First-principles data

| Crystal | Case | Functional | Remark | Chain tilt with respect to the substrate normal [°] |
|---|---|---|---|---|
| pristine ZrN(100) | ordered monolayer of the amine C8H19N (R-NH2 → RNH2*, R = octyl), 3.18 molecules/nm², 1 per cell | rev-vdW-DF2 | this kind of calculation missed its lab check; such tilts were far too large | 56 |
| pristine RuAl(110) | ordered monolayer of the carboxylic acid C13H26O2 (R-COOH → RCOO* + ½ H2, R = dodecyl), 3.99 molecules/nm², 1 per cell | rev-vdW-DF2 | this kind of calculation missed its lab check; r2SCAN+rVV10's magnetism here may be an artefact; such tilts were far too large | 44 |
| Ta(110) (clean surface) | ordered monolayer of the phosphonic acid C6H6F9O3P (R-PO(OH)2 → RPO3H* + ½ H2, R = 1H,1H,2H,2H-perfluorohexyl), 3.26 molecules/nm², 1 per cell | rev-vdW-DF2 | this kind of calculation missed its lab check; such tilts were far too large | 37 |
| bare Mo(110) | ordered monolayer of the carboxylic acid C7H5F9O2 (R-COOH → RCOO* + ½ H2, R = 1H,1H,2H,2H-perfluorohexyl), 2.38 molecules per nm², 1 per cell | rev-vdW-DF2 | this kind of calculation missed its lab check; such tilts were far too large; a carboxylate has bent over, and binds through its carbon too | 62 |